* YPt4CuGa2 [P4/mmm], on the lattice of YRh4CuGa2: HSE06 hybrid DFT density of states within about 0.2 eV of the Fermi level 0.415 states/eV per atom
* Cd$_{2}$Sn$_{2}$STe$_{2}$Se [Pm, #6], in the unit cell of Sn$_{2}$Ge$_{2}$STe$_{2}$Se: r2SCAN meta-GGA density of states within about 0.2 eV of the Fermi level 0.091 states/eV per atom
* RuIr3 [Pmmm]: HISS density of states within about 0.2 eV of the Fermi level 0.617 states/eV per atom, mean Fermi velocity 7.517 10⁵ m/s
* PdGaAl [F-43m]: DFT-LDA density of states within about 0.2 eV of the Fermi level 0.368 states/eV per atom, mean Fermi velocity 11.02 10⁵ m/s
* Sn$_{3}$S$_{3}$Se$_{2}$Te [P3m1, #156]: HSE06 hybrid DFT density of states within about 0.2 eV of the Fermi level 0.129 states/eV per atom
* SnGeSi [P$\bar{3}$m1, #164], +3% equibiaxial strain in (0001): HLE17 density of states within about 0.2 eV of the Fermi level 0.047 states/eV per atom
* Cr2Ta2C3 [C2/m], +3% biaxial strain in the (010) plane: DFT-LDA density of states within about 0.2 eV of the Fermi level 0.495 states/eV per atom
* Ru$_{3}$Nb [Pmm2, #25]: MS0 density of states within about 0.2 eV of the Fermi level 0.972 states/eV per atom, mean Fermi velocity 3.845 10⁵ m/s
* Zr$_{2}$Se [P6$_{3}$/mmc, #194], +1% equibiaxial strain in (11$\bar{2}$0): TM density of states within about 0.2 eV of the Fermi level 0.546 states/eV per atom, energy relative to the unstrained cell 2.904 meV/atom, mean in-plane stress, positive in tension 2.146 GPa
* ZnSc$_{3}$O [P6$_{3}$/m, #176]: PBEsol+U density of states within about 0.2 eV of the Fermi level 1.032 states/eV per atom
* PtIr [Pmma, #51]: HSEsol density of states within about 0.2 eV of the Fermi level 1.092 states/eV per atom
* Al$_{3}$Pt$_{2}$ [P$\bar{3}$m1, #164]: DFT (PBEsol) density of states within about 0.2 eV of the Fermi level 0.173 states/eV per atom, Drude plasma energy (mean over directions) 5.434 eV, Drude plasma energy (in the basal plane) 5.933 eV, Drude plasma energy (along c) 4.267 eV, resistivity times mean free path, ρλ (mean over directions) 17.11 10⁻¹⁶ Ω m², resistivity times mean free path, ρλ (in the basal plane) 14.34 10⁻¹⁶ Ω m²